First-principles data

According to SevenNet-0 (machine-learned potential), CaO2 in Pa-3 (remark: without LO-TO splitting) has a highest zone-center phonon frequency of 893 cm-1.
At the r2SCAN level, Ba3Zn3AsP2H3 in R3 (remark: without LO-TO splitting) shows a highest zone-center phonon frequency of 1181 cm-1.
According to r2SCAN, ZrPd intermetallic in No. 129 (remark: without LO-TO splitting) has a highest zone-center phonon frequency of 205 cm-1.
At the SevenNet-l3i5 (machine-learned potential) level, InAsO2 in No. 166 (remark: without LO-TO splitting) shows a highest zone-center phonon frequency of 476 cm-1.
According to PBEsol, WPt3In2 intermetallic in No. 123 (remark: without LO-TO splitting) has a highest zone-center phonon frequency of 158 cm-1.
According to PBEsol, Sr6SeSTe4 in No. 12 (remark: without LO-TO splitting) has a highest zone-center phonon frequency of 191 cm-1.
According to SevenNet-0+D3(BJ) (machine-learned potential), GaBrI2 in No. 2 (at 4 GPa) (remark: without LO-TO splitting) has a highest zone-center phonon frequency of 290 cm-1.
At the PET-OMat-S+D3(BJ) (machine-learned potential) level, TiW2O8 in P-3m1 (remark: without LO-TO splitting) shows a highest zone-center phonon frequency of 1012 cm-1.
At the LDA level, Co2WAl intermetallic in No. 123 (remark: without LO-TO splitting) shows a highest zone-center phonon frequency of 368 cm-1.
At the PET-OMAD-S (machine-learned potential) level, In3Ga3As2P4 in No. 25 (remark: without LO-TO splitting) shows a highest zone-center phonon frequency of 345 cm-1.
At the r2SCAN level, Ga2PSb in No. 160 (remark: without LO-TO splitting) shows a highest zone-center phonon frequency of 348 cm-1.
According to PET-MAD-S 1.6 (machine-learned potential), the calcium zinc fluoride CaZnF5 in No. 15 (remark: without LO-TO splitting) has a highest zone-center phonon frequency of 577 cm-1.
According to vdW-DF, GeTiO4 in Cmmm (remark: without LO-TO splitting) has a highest zone-center phonon frequency of 754 cm-1.
At the PBEsol level, open-framework Si (Si24) ([010] axis strained by +1.6%, remaining dimensions unchanged) (remark: without LO-TO splitting) shows a highest zone-center phonon frequency of 512 cm-1. In the lab, unstrained Si (Fd-3m) shows a highest zone-centre phonon of 520 cm⁻¹ (Raman scattering).
According to PBEsol, CaZn3SeTe3 in No. 160 ((0001) biaxial strain, ε = -0.8%) (remark: without LO-TO splitting) has a highest zone-center phonon frequency of 235 cm-1.
At the PBEsol level, the cesium yttrium lutetium fluoride CsYLuF7 in No. 38 (at the lattice parameters of CsLuScF7) (remark: without LO-TO splitting) shows a highest zone-center phonon frequency of 549 cm-1.
At the HSE06 level, AgZn4 intermetallic in No. 12 (remark: without LO-TO splitting) shows a highest zone-center phonon frequency of 170 cm-1.
At the PBEsol level, the barium aluminum niobium oxide Ba2AlNbO6 in No. 225 (-2.4% axial strain in the [111] direction) (remark: without LO-TO splitting) shows a highest zone-center phonon frequency of 774 cm-1.
According to PET-OMat-S (machine-learned potential), ZrWIr6 intermetallic in No. 187 (remark: without LO-TO splitting) has a highest zone-center phonon frequency of 231 cm-1.
According to PBEsol, the cadmium mercury zinc selenide Cd3HgZn3Se7 in No. 160 (remark: without LO-TO splitting) has a highest zone-center phonon frequency of 231 cm-1.
According to rigid-ion Morse (force field), thortveitite-type Sc2Ge2O7 ((100) biaxial strain, ε = +0.75%) (remark: without LO-TO splitting) has a highest zone-center phonon frequency of 1047 cm-1.
According to r2SCAN, BaScLiSSe2 in No. 63 (+2% biaxial strain in (100), no Poisson relaxation) (remark: without LO-TO splitting) has a highest zone-center phonon frequency of 421 cm-1.
According to rVV10, SnGeO2 in No. 99 (remark: without LO-TO splitting) has a highest zone-center phonon frequency of 445 cm-1.
According to PET-OMat-S (machine-learned potential), Sc2SbSe in R-3m (remark: without LO-TO splitting) has a highest zone-center phonon frequency of 225 cm-1.
At the PET-OMat-S (machine-learned potential) level, C49 HfSi2 ((010) biaxial strain, ε = +0.5%) (remark: without LO-TO splitting) shows a highest zone-center phonon frequency of 414 cm-1.
At the PBEsol level, Ag2CuAsS4 in I-4 (remark: without LO-TO splitting) shows a highest zone-center phonon frequency of 341 cm-1.
At the PET-OMat-S (machine-learned potential) level, Co2PtNi intermetallic in No. 139 ((100) biaxial strain, ε = -1%) (remark: without LO-TO splitting) shows a highest zone-center phonon frequency of 246 cm-1.
At the SevenNet-l3i5 (machine-learned potential) level, RuIr5 in Cmmm (remark: without LO-TO splitting) shows a highest zone-center phonon frequency of 222 cm-1.
At the PET-OMAD-S (machine-learned potential) level, Pb3Hg3Se5Te in No. 156 (remark: without LO-TO splitting) shows a highest zone-center phonon frequency of 169 cm-1.
According to PET-OMAD-S (machine-learned potential), the indium gallium sulfide In5GaS8 in No. 82 (at 4 GPa) (remark: without LO-TO splitting) has a highest zone-center phonon frequency of 329 cm-1.
According to r2SCAN+D3(BJ), Zr2SSe2Te in Cm (-1.5% uniaxial strain along [010]) (remark: without LO-TO splitting) has a highest zone-center phonon frequency of 305 cm-1.
According to r2SCAN, CuZn2As2O8 in No. 2 (remark: without LO-TO splitting) has a highest zone-center phonon frequency of 871 cm-1.